CaLaTe2 (space group P4/mmm) was studied in r2SCAN+rVV10, where its absorptive part ε2 of the interband dielectric function averaged from 800 to 2500 nm equals 0.87.
Ag₂Mg₃Rh (space group P4/mmm) was studied in DFT (r2SCAN), where its absorptive part ε2 of the interband dielectric function averaged from 800 to 2500 nm equals 40.
Cl₁₂Na₃Sn₄ (space group Im3̄) was studied in r2SCAN+rVV10, where its absorptive part ε2 of the interband dielectric function averaged from 800 to 2500 nm equals 0.11.
Al₄Ir₅Zn (space group P4/mmm) was studied in DFT (r2SCAN), where its absorptive part ε2 of the interband dielectric function averaged from 800 to 2500 nm equals 21.
HfZr2In (space group P4/mmm) was studied in DFT (r2SCAN), where its absorptive part ε2 of the interband dielectric function averaged from 800 to 2500 nm equals 29.
Au₂Rh₂Zn₃ (space group R3̄m) was studied in DFT (r2SCAN), where its absorptive part ε2 of the interband dielectric function averaged from 800 to 2500 nm equals 28.
MoPtSi (space group Pnma) was studied in DFT (r2SCAN), where its absorptive part ε2 of the interband dielectric function averaged from 800 to 2500 nm equals 33.
MgTiPt4Zn2 (space group P4/mmm) was studied in DFT (r2SCAN), where its absorptive part ε2 of the interband dielectric function averaged from 800 to 2500 nm equals 33.
CoGa₂ (space group Fddd) was studied in DFT (r2SCAN), where its absorptive part ε2 of the interband dielectric function averaged from 800 to 2500 nm equals 29.
SrGa3Sn (space group Imm2) was studied in DFT (r2SCAN), where its absorptive part ε2 of the interband dielectric function averaged from 800 to 2500 nm equals 21.
Within DFT (r2SCAN), La₄Pd₃Rh (space group Pmm2) is found to have an absorptive part ε2 of the interband dielectric function averaged from 800 to 2500 nm of 20.
Within DFT (r2SCAN), SiTaTc (space group P6̄2m) is found to have an absorptive part ε2 of the interband dielectric function averaged from 800 to 2500 nm of 30.
GaGeMg₂ (space group Amm2) was studied in DFT (r2SCAN), where its absorptive part ε2 of the interband dielectric function averaged from 800 to 2500 nm equals 8.4.
Within r2SCAN+rVV10, Ag₃Br₂CeCl₆ (space group C2/m) is found to have an absorptive part ε2 of the interband dielectric function averaged from 800 to 2500 nm of 4.1.
Within DFT (r2SCAN), Ca₂PPt₈ (space group Amm2) is found to have an absorptive part ε2 of the interband dielectric function averaged from 800 to 2500 nm of 47.
TaRhGe (space group P-6m2) was studied in DFT (r2SCAN), where its absorptive part ε2 of the interband dielectric function averaged from 800 to 2500 nm equals 30.
Within DFT (r2SCAN), Au₄Nb₅Si₄ (space group I4/m) is found to have an absorptive part ε2 of the interband dielectric function averaged from 800 to 2500 nm of 37.
Ta2FeNi (space group Amm2) was studied in DFT (r2SCAN), where its absorptive part ε2 of the interband dielectric function averaged from 800 to 2500 nm equals 47.
PS₁₂Zr₇ (space group R3̄) was studied in DFT (r2SCAN), where its absorptive part ε2 of the interband dielectric function averaged from 800 to 2500 nm equals 2.2.
Within DFT (r2SCAN), La2Ni4SbP3 (space group P-4m2) is found to have an absorptive part ε2 of the interband dielectric function averaged from 800 to 2500 nm of 28.
Within DFT (r2SCAN), AlBBa₂Pd₆ (space group R3̄m) is found to have an absorptive part ε2 of the interband dielectric function averaged from 800 to 2500 nm of 23.
GaPZr₂ (space group P2₁/m) was studied in DFT (r2SCAN), where its absorptive part ε2 of the interband dielectric function averaged from 800 to 2500 nm equals 36.
AlMnPd₂ (space group P4/mmm) was studied in DFT (r2SCAN), where its absorptive part ε2 of the interband dielectric function averaged from 800 to 2500 nm equals 27.
Zr3Al5 (space group I4/mmm) was studied in DFT (r2SCAN), where its absorptive part ε2 of the interband dielectric function averaged from 800 to 2500 nm equals 27.